PBEsol run on BeHg2ZnTe4 (space group R3m) (remark: without LO-TO splitting) finished: highest phonon wavenumber at q = 0 (without LO–TO splitting) = 458 1/cm
PET-OMat-S (machine-learned potential) run on Bi2PbO6 (space group P-31m, #162) (remark: without LO-TO splitting) finished: highest phonon wavenumber at q = 0 (without LO–TO splitting) = 526 1/cm
PET-OMAD-S (machine-learned potential) run on HfTa (space group Pm-3m), -2.25% biaxial strain in the (001) plane (remark: without LO-TO splitting) finished: highest phonon wavenumber at q = 0 (without LO–TO splitting) = 144 1/cm
MACE-MPA-0 (machine-learned potential) run on CuInSn2O6 (space group R3) (remark: without LO-TO splitting) finished: highest phonon wavenumber at q = 0 (without LO–TO splitting) = 565 1/cm
PET-OMat-S (machine-learned potential) run on La5Bi4Sb (space group Immm) (remark: without LO-TO splitting) finished: highest phonon wavenumber at q = 0 (without LO–TO splitting) = 125 1/cm
HSE06 run on Ga2Zn4La (space group Cmmm, #65) (remark: without LO-TO splitting) finished: highest phonon wavenumber at q = 0 (without LO–TO splitting) = 219 1/cm
MACE-MPA-0 (machine-learned potential) run on NbNaTe2 (space group P-6m2, #187) (remark: without LO-TO splitting) finished: highest phonon wavenumber at q = 0 (without LO–TO splitting) = 225 1/cm
HSE12s run on ScMgS2 (space group R-3m, #166) (remark: without LO-TO splitting) finished: highest phonon wavenumber at q = 0 (without LO–TO splitting) = 318 1/cm
r2SCAN run on Li2GeF6 (space group P321, #150) (remark: without LO-TO splitting) finished: highest phonon wavenumber at q = 0 (without LO–TO splitting) = 647 1/cm
PET-OMAD-S+D3(BJ) (machine-learned potential) run on C14H9I (space group Pnma, #62) (remark: without LO-TO splitting) finished: highest phonon wavenumber at q = 0 (without LO–TO splitting) = 3090 1/cm
PBEsol run on PuFe3B2 (space group P6/mmm) (remark: doubtful; without LO-TO splitting) finished: highest phonon wavenumber at q = 0 (without LO–TO splitting) = 685 1/cm
Stillinger-Weber (force field) run on Zn6SSe4Te (space group P3m1, #156) (remark: without LO-TO splitting) finished: highest phonon wavenumber at q = 0 (without LO–TO splitting) = 426 1/cm
HISS run on Os3Cr (space group Pmmn, #59) (remark: without LO-TO splitting) finished: highest phonon wavenumber at q = 0 (without LO–TO splitting) = 282 1/cm
PET-OMat-S (machine-learned potential) run on Cu3Au4Co (space group Pmmm, #47) (remark: without LO-TO splitting) finished: highest phonon wavenumber at q = 0 (without LO–TO splitting) = 193 1/cm
MACE-MPA-0 (machine-learned potential) run on InSc2YN4 (space group P2/m, #10) (remark: without LO-TO splitting) finished: highest phonon wavenumber at q = 0 (without LO–TO splitting) = 583 1/cm
rVV10 run on MnGeBr4 (space group C2/m, #12) (remark: without LO-TO splitting) finished: highest phonon wavenumber at q = 0 (without LO–TO splitting) = 189 1/cm